LC-ωPBE predicts that a silicon dangling bond back-bonded to three oxygen atoms near the interface of SiO₂ with Si(110) (4.3 Å into the amorphous SiO2 from interface 2, total charge 0, reaction: Si• + H2O → Si-OH + H) (remark: one path at one site in one model; an end point may not be fully relaxed; not checked against measurements) has an E_FS − E(DB⁰) − E(H₂O, gas) of -0.42 eV.

DFT (r2SCAN) predicts that Ag on Hf's site in HfZrO4 (Pc) (net spin 0 μB at charge -1 and 1 μB at charge -2) (remark: such values missed their lab check) has a relaxation energy in charge state -1, from the equilibrium geometry of charge state -2 of 0.81 eV, an electron–phonon coupling strength (Huang–Rhys factor) in charge state -1, from the geometry of charge state -2 of 17, an effective vibrational quantum ħΩ at charge -1 along the generalized coordinate Q between charge states -1 and -2 of 40 meV, a relaxation energy in charge state -2, from the equilibrium geometry of charge state -1 of 0.96 eV, an electron–phonon coupling strength (Huang–Rhys factor) in charge state -2, from the geometry of charge state -1 of 20 and an effective vibrational quantum ħΩ at charge -2 along the generalized coordinate Q between charge states -1 and -2 of 40 meV.

PBEsol on r2SCAN geometries predicts that one impact of a neutral 25 eV H atom on TiN(100) surface without adsorbates (incident along the normal, aimed at a point 0.1 Å from the highest Ti atom, on a line that passes 0.10 Å from Ti 0.2 Å below the top and 0.10 Å from N 2.2 Å below the top, slab at 0 K, at the moment of the greatest force on the projectile) (remark: not checked against measurements; the pseudopotentials make the closest collision's repulsion too high; one trajectory, not a mean; leaves out the loss to the electrons, which may be larger) has an E_pot relative to the resting slab plus the isolated projectile of 24.25 eV.

HSE06 on r2SCAN geometries predicts that an O atom (bonded to 1 In, 2 Ga and 1 Zn; to 1 In, 1 Ga and 1 Zn without the defect; 2.67 Å from the defect) at an O vacancy with one H 4.0 Å away (charge +1; as H on metal; the missing O was bonded to 1 In and 2 Zn; the metals nearest to the vacant site are Zn at 1.8 Å, In at 2.2 Å, Zn at 2.3 Å, In at 2.8 Å and Ga at 3.1 Å) in amorphous InGaZnO4 (cooled at 270 K/ps) (remark: such values missed their lab check; a learned potential made the glass; includes a lasting rearrangement of the glass) has a C_Q(¹⁷O) of -3.97 MHz.

PBEsol ΔSCF on r2SCAN geometries gives Cd on Ga's site in zinc-blende GaAs (F-43m) (charge -1, atom: As with 3 Ga at 2.41 Å and 1 Cd at 2.58 Å, 2.6 Å from the defect) (remark: such values missed their lab check; one k-point can split like atoms by about 0.3 eV) an As 3d core-electron binding energy shift (ΔCEBE) relative to the pristine lattice of -0.54 eV.

DFT (r2SCAN) predicts that an added sulfur atom in amorphous Ti₃₇Al₂₇C₃₆ (in one cell, at the most stable site, with nearby atoms Ti 2.41, Ti 2.45, Ti 2.47, Ti 2.52, Ti 2.57, Ti 2.66, Al 2.69, Ti 2.86 Å away) (remark: a most stable site has a host atom moved to another place, and a lower one may have been missed; a learned potential made the glass) has a S vibrational frequency (frozen host, lowest of three modes) of 250 cm^-1, a S local vibrational mode (LVM) frequency (middle of three, fixed host) of 306 cm^-1 and a frequency of the highest of three localized S vibrations with the host held fixed of 352 cm^-1.

HSE06 + transition-state theory with r2SCAN prefactors predicts that interstitial H in amorphous Ga-Zn oxide (Ga:Zn = 1:1) (162-atom sample no. 8) (remark: a learned potential made the glass; the activation energy is too high, to judge by measurements) has a log10 of the pre-exponential factor of the diffusion coefficient in cm²/s, q = +1, from 100 to 400 °C of -2.1.

r2SCAN on PBEsol geometries predicts that the amorphous phase of Ni₃₆Al₅₄N₁₀ (generated by melt quenching) (remark: a learned potential made the glass) has a DOS at the Fermi level of 0.30 states/(eV atom).

r2SCAN+rVV10 predicts that the ligand transfer F* + SnCl4 → Cl* + SnFCl3, which hands Cl to a top La atom (originally bonded to 9 F) on LaF₃(0001) (surface area of 1.33 nm² per cell) has a new chlorine–lanthanum bond length in the product of 2.92 Å.

DFT (r2SCAN) predicts that an O atom (bonded to 4 In at 2.08 to 2.39 Å) in amorphous In-Zn-O with In:Zn = 5:1 (pristine, quenched model 3) (remark: such values missed their lab check; a learned potential made the glass) has a C_Q(¹⁷O) of -1.59 MHz and an asymmetry parameter η of the electric field gradient tensor of 0.36.

r2SCAN with HSE06 band edges predicts that Be_Al in monoclinic yttrium aluminum nitride (YAl₃N₄) (Cm) (alloy with ordered site occupancy, 2a crystallographic site with 4 adjacent nitrogen atoms, 1.92 Å away on average) (remark: the carriers may be the host's own; a charge may not be stable; the host's gap may be too narrow; this method missed its lab check) has a trap level E_t − E_v (+3/+2) of 0.32 eV and a trap depth E_c − E_t (+3/+2) of 3.39 eV.

hybrid DFT (HSE06) predicts that F on O's site next to Zn on In's site in bixbyite In2O3 (Ia-3) (in its lowest form at each charge) (remark: not checked against measurements) has a ΔE^f (q = 0, hydrostatic, ΔV/V_0 = -1.5%) of -37 meV, a ΔE^f (q = 0, hydrostatic, ΔV/V_0 = +1.5%) of 30 meV, a change in defect formation energy at -2% biaxial strain in the (001) plane, most favorable orientation, charge state 0 of -79 meV, a change in defect formation energy at +2% biaxial strain in the (001) plane, most favorable orientation, charge state 0 of 8 meV, a formation energy at -1% strain under [110] uniaxial stress relative to the unstrained crystal, charge state 0, energetically most favourable orientation of -25 meV and a formation energy at +1% strain under [110] uniaxial stress relative to the unstrained crystal, charge state 0, energetically most favourable orientation of -8 meV.